{"formula": "LiV2O4", "sg": "P21/m", "xc": "PBE", "near-Fermi-level density of states (DOS, window half-width ≈ 0.4 eV) [states/eV per atom]": 0.511, "spin polarisation near the Fermi level [%]": 90.90, "largest local magnetic moment (spin contribution) [Bohr magnetons]": 1.123}
{"formula": "Zr4WC5", "sg": "R-3m", "case": "uniaxial strain ε = -1.2% along [0001]", "xc": "CHGNet 0.3.0 (machine-learned potential)", "strain energy [meV per atom]": 0.970, "applied uniaxial stress (σ > 0 for tension) [GPa]": -2.172}